DFT results

DFT (PBEsol) predicts that a (0 1 0)-oriented surface of cadmium metavanadate (CdV₂O₆) (C2/m) (slab thickness = 7.2 Å) has an ionization potential (IP) of 7.52 eV.
PBE+D3(BJ) gives a (11-20)-oriented surface of IGZO (InGaZnO₄) (R3m) (slab thickness = 5.0 Å) an ionization potential (IP) of 5.83 eV.
HSE06@PBE gives a sheet of ordered GaSe₀.₈₇₅S₀.₁₂₅ (Cm) (2-layer) (remark: doubtful) an ionization potential (IP) of 5.97 eV.
RPBE gives a (1 1 0)-oriented surface of zinc-blende Si₀.₅Ge₀.₅ (H-capped slab of thickness 9.9 Å) an ionization potential (IP) of 4.54 eV.